DFT results

Formula & Symmetry & Case & Functional & Remark & Result \\
\hline
Au$_{4}$AgIn$_{2}$Sn & Pmm2 & - & rSCAN & - & density of states within about 0.2 eV of the Fermi energy 0.322 states/eV per atom \\
tantalum niobium molybdenum phosphide (Ta₂NbMoP₄) & P3m1, No. 156 & - & TPSS & - & density of states within about 0.2 eV of the Fermi energy 0.310 states/eV per atom \\
RuCoAl2 & Fm-3m & -2.4% uniaxial strain along [111], other dimensions held & DFT (PBEsol) & - & density of states within about 0.2 eV of the Fermi energy 0.502 states/eV per atom; Fermi velocity averaged over the Fermi surface 4.735 10⁵ m/s; E(ε) − E(0) 9.192 meV atom⁻¹; uniaxial stress (+ tensile, − compressive) -10.26 GPa \\
ordered ZnS$_{0.5}$Se$_{0.5}$ & R$\bar{3}$m & - & DFT (PBE) & - & density of states within about 0.2 eV of the Fermi energy 0.217 states/eV per atom; Fermi velocity averaged over the Fermi surface 3.865 10⁵ m/s \\
AgTiS$_{2}$ & R3m & same cell size and shape as AgZrS$_{2}$ & r2SCAN meta-GGA & - & density of states within about 0.2 eV of the Fermi energy 0.378 states/eV per atom; Fermi velocity averaged over the Fermi surface 2.474 10⁵ m/s; spin polarization P close to the Fermi level 94.08 %; largest on-site spin moment 0.771 Bohr magnetons \\
V$_{2}$HF & P$\bar{4}$m2 & - & DFT (PBE) & - & density of states within about 0.2 eV of the Fermi energy 0.757 states/eV per atom; Fermi velocity averaged over the Fermi surface 2.102 10⁵ m/s; spin polarization P close to the Fermi level 24.34 % \\
CsCl-type ruthenium monosilicide & - & - & r2SCAN meta-GGA & - & density of states within about 0.2 eV of the Fermi energy 0.111 states/eV per atom \\
ordered Ta$_{0.75}$Nb$_{0.25}$Ru & I4/mmm & under uniaxial strain of +3.6% in the [001] direction & DFT (PBE) & - & density of states within about 0.2 eV of the Fermi energy 0.857 states/eV per atom; uniaxial stress (+ tensile, − compressive) 7.498 GPa \\
Ni$_{2}$Cu$_{3}$ & C2/m & ε$_{biax}$ = +2.4% in the (001) plane & r2SCAN meta-GGA & doubtful & density of states within about 0.2 eV of the Fermi energy 0.738 states/eV per atom \\
Cu3Au-type La$_{3}$In & Pm$\bar{3}$m & - & PBE+D3(BJ) & - & density of states within about 0.2 eV of the Fermi energy 1.325 states/eV per atom; arithmetic mean of the Voigt and Reuss shear moduli 21.11 GPa; VRH Young's modulus 54.19 GPa; C11 61.68 GPa; C12 31.80 GPa; C44 26.61 GPa \\
tungsten disilicide & Fm$\bar{3}$m & - & r2SCAN meta-GGA & - & density of states within about 0.2 eV of the Fermi energy 0.748 states/eV per atom; Fermi velocity averaged over the Fermi surface 5.235 10⁵ m/s; energy relative to the P6222 phase 832.0 meV atom⁻¹ \\
ordered YMg$_{1.5}$Cd$_{2.5}$ & Amm2 & - & optB88-vdW & - & density of states within about 0.2 eV of the Fermi energy 0.559 states/eV per atom \\
LiC6 & P6/mmm & -1.5% biaxial strain in the (0001) plane & GFN1-xTB (tight binding) & - & density of states within about 0.2 eV of the Fermi energy 0.182 states/eV per atom; E(ε) − E(0) 14.42 meV atom⁻¹; average in-plane stress (tensile positive) -18.72 GPa \\
B2 TiRu & - & +3.6% biaxial strain parallel to (111), zero out-of-plane strain & DFT (PBE) & - & density of states within about 0.2 eV of the Fermi energy 0.281 states/eV per atom; Fermi velocity averaged over the Fermi surface 5.739 10⁵ m/s; E(ε) − E(0) 47.33 meV atom⁻¹; average in-plane stress (tensile positive) 14.46 GPa \\
ordered CdSe$_{0.5}$Te$_{0.5}$ & R$\bar{3}$m & - & DFT (PBE) & - & density of states within about 0.2 eV of the Fermi energy 0.310 states/eV per atom; Fermi velocity averaged over the Fermi surface 4.483 10⁵ m/s \\
TiSSe & P2/m & - & r2SCAN+D3(BJ) & doubtful & density of states within about 0.2 eV of the Fermi energy 0.133 states/eV per atom \\
PdSnSb$_{2}$ & R3m & shear strain of +2.25% between the [11$\bar{2}$0] and [1$\bar{1}$00] directions & WC & - & density of states within about 0.2 eV of the Fermi energy 0.407 states/eV per atom; Fermi velocity averaged over the Fermi surface 7.044 10⁵ m/s \\
2H-elemental silver & - & - & r2SCAN meta-GGA & - & density of states within about 0.2 eV of the Fermi energy 0.273 states/eV per atom; Fermi velocity averaged over the Fermi surface 13.98 10⁵ m/s \\
alpha-molybdenum disilicide & I4/mmm & - & DFT-LDA & - & density of states within about 0.2 eV of the Fermi energy 0.086 states/eV per atom; energy relative to the P6222 phase -26.04 meV atom⁻¹ \\
IrCuAl4 & P4/mmm & - & DFT (PBE) & - & density of states within about 0.2 eV of the Fermi energy 0.394 states/eV per atom \\
boron nitride & P$\bar{6}$m2 & initialized in the WC-type phase & r2SCAN meta-GGA & - & density of states within about 0.2 eV of the Fermi energy 0.209 states/eV per atom; Fermi velocity averaged over the Fermi surface 9.170 10⁵ m/s \\
AuSbPBr & P3m1 & pressurized to 0.5 GPa & DFT-LDA & - & density of states within about 0.2 eV of the Fermi energy 0.381 states/eV per atom \\
HfAlC$_{2}$ & R$\bar{3}$m & +2% biaxial strain parallel to (0001), zero out-of-plane strain & DFT (PBE) & - & density of states within about 0.2 eV of the Fermi energy 0.531 states/eV per atom; Fermi velocity averaged over the Fermi surface 4.530 10⁵ m/s; E(ε) − E(0) 13.37 meV atom⁻¹; average in-plane stress (tensile positive) 9.217 GPa \\
AgAsO2 & P4mm & on the lattice of AgSbO2 & PBE+D3(BJ) & doubtful & density of states within about 0.2 eV of the Fermi energy 0.151 states/eV per atom \\